{"formula": "TS2 for Ge–Sn bond cleavage in GeF3-SnH3 (GeSn cluster model) by aqueous OH⁻", "case": "3 further explicit waters, etchant at 1 mol/L, associative path; at this point: Ge-O forms and Ge-Sn breaks", "xc": "B3LYP-D4/C-PCM", "d(Ge–Sn) for the bond to the leaving group [angstrom]": 3.751, "imaginary frequency magnitude [cm-1]": 47, "incipient Ge–O bond length [angstrom]": 1.902, "angle between the forming bond and the leaving-group bond [°]": 71}